compound; symmetry; functional; result
ZnPt₅Mn₂; P4/mmm, no. 123; DFT (r2SCAN); bulk modulus 207 GPa
HgCd2S3; Cc; DFT (r2SCAN); computed least direct gap 0.92 eV